compound; symmetry; theory; formation enthalpy [eV/atom]
orthorhombic LiScSe2; Imma; SevenNet-l3i5+D3(BJ) (machine-learned potential); -1.64